| Crystal | Space group | System | Method | Remark | Result |
|---|---|---|---|---|---|
| Ag3Cu3Ta2Te8 | R3m | temperature: 300 | r²SCAN | - | lattice contribution to the c-axis thermal conductivity at 300 K from Boltzmann transport theory at the r2SCAN level 1.76 W m-1 K-1 |
| Ag2MgSiS4 | Pmn2_1 | - | r²SCAN | - | volume per atom 21.6 A^3/atom |
| NaSbTeO6 | Pnn2 | - | r2SCAN+rVV10 | - | bulk modulus K 103 GPa |
| cubic ZnIn2S4 | Fd-3m | wavelength: 355, thickness: 2000, diameter: 50, bias: 3, gap: HSE06, bands: semilocal | a photodiode's simulation (drift-diffusion, with HSE06's gap and AMSET on r2SCAN's bands) | - | photodiode 3 dB bandwidth 11.51 GHz; quantum efficiency at a wavelength of 355 nm 100 %; η × f_3dB 11.51 GHz; saturation photocurrent per unit area 756.9 A/cm² |
| MoTc6C | P2_1 | - | r²SCAN | - | ρ 10.76 g/cm^3; decomposition energy ΔE_d (compound minus competing phases) 4 meV/atom; cohesive energy per atom 6.39 eV/atom; electronic density of states at the Fermi level N(E_F) 0.64 per eV per atom |
| perovskite ScVO3 | - | - | HSE | - | largest site-resolved magnetic moment 1.51 Bohr magnetons; magnetisation μ_0M 0.00 T; energy change from FM to the most stable non-FM ordering -2 meV per magnetic atom |
| CdGe7Te8 | R3m | - | r2SCAN+rVV10 | - | volume per atom 27.2 A^3/atom |
| antifluorite Ca2Si | - | temperature: 300 | r²SCAN | - | lattice contribution to the c-axis thermal conductivity at 300 K from Boltzmann transport theory at the r2SCAN level 8.94 W m-1 K-1 |
| ZnSiF6 | R-3 | temperature: 300 | Boltzmann equation in PET-MAD, on a structure that the potential relaxed and DFT didn't | - | mean lattice thermal conductivity κ_L at 300 K (BTE, machine learning potential) 4.50 W m-1 K-1; κ_L along the highest-κ_L direction (BTE, MLIP, 300 K) 5.39 W m-1 K-1; smallest eigenvalue of κ_lat (ML potential, phonon BTE, T = 300 K) 4.06 W m-1 K-1; κ_ph anisotropy ratio (max/min, 300 K, MLFF + BTE) 1.33; average isotopically pure lattice thermal conductivity at 300 K (BTE, machine-learning potential) 4.52 W m-1 K-1; avg. phonon linewidth/frequency (300 K, BTE, ML potential) 2.90 % |
| Li5Cu(PO4)2 | P2_1/m | - | r2SCAN+U | - | calculated E_gap 3.24 eV |
| SnGeTe2 | R3m | - | Boltzmann equation in r2SCAN+rVV10 | - | ratio of maximum to minimum directional lattice thermal conductivity at 300 K from the Boltzmann transport equation with the r2SCAN functional 1.38; lattice thermal conductivity along the least conductive direction at 300 K (BTE, r2SCAN) 1.25 W m-1 K-1; mean ratio of phonon line width to phonon frequency at 300 K (DFT-BTE, r2SCAN) 2.50 %; r2SCAN BTE lattice thermal conductivity at 300 K, averaged over x, y and z 1.57 W m-1 K-1 |
| Ag2CdGeTe4 | Pc | - | strained cells' stresses (r2SCAN) | - | P-wave modulus M as provided to AMSET 61 GPa |
| Lu2Sc2C3 | I2_13 | (3 0 1) surface | r²SCAN | may be polar | surface formation energy 1.79 J/m² |
| Al2TeS4 | I4/m | - | HSE06+D3 | - | net spin moment 0.00 μB/atom |
| WMoSe4 | P-6m2 | carriers: holes | PBEsol, with the gap widened to HSE06's | - | electronic part of the relative permittivity after widening the bandgap to that of HSE06 12.1; static dielectric constant ε_0 with a scissor correction to the HSE06 gap 12.4 |
| SrPt2Si | R-3m | - | r²SCAN | - | phonon-limited resistivity at 300 K along the most conductive direction (r2SCAN) 10.78 μΩ·cm; maximum-to-minimum directional resistivity ratio from the r²SCAN functional 15.97; Ziman resistivity ρ_e-ph at T = 77 K (r²SCAN) 2.83 μΩ·cm; temperature coefficient of the phonon-limited resistivity at 300 K in r2SCAN 0.358 % per K; Drude relaxation time at 300 K (r2SCAN) 8.3 fs; ħω_p (r²SCAN) 6.15 eV |
| Y8Pt8O27 | C2 | (1 1 1) surface | r²SCAN | may be polar | surface formation energy 1.52 J/m² |
| In2SeS2 | R-3m | - | r2SCAN+rVV10 | - | net spin moment 0.00 μB/atom |
| BeP2 | C2/c | - | DD-r2SCANH | - | energy by which the lowest direct gap exceeds the band gap with the DD-r2SCANH functional 0.11 eV |
| VGaSi | Cmcm | - | r2SCAN+D4 | - | bulk modulus K 159 GPa |
| TiSi39C40 | Pmm2 | - | HSE | - | volume per atom 10.3 A^3/atom |
| CuPdO2 | Pmna | temperature: 300 | r2SCAN+U | - | 4-phonon to total scattering rate ratio τ_4ph⁻¹/τ_tot⁻¹ for heat-carrying modes (phonon BTE, r2SCAN+U, 300 K) 11.2 %; phonon mean free path at 50% cumulative lattice thermal conductivity at 300 K (BTE, r2SCAN+U) 177.2 nm; enhancement of lattice thermal conductivity by isotopic purification at 300 K (r2SCAN+U) 6.4 % |
| B4AsP3 | I-42m | - | r²SCAN | - | volume per atom 12.1 A^3/atom |
| Ta3V5O20 | P1 | - | r2SCAN+U | - | static dielectric constant κ 39.2 |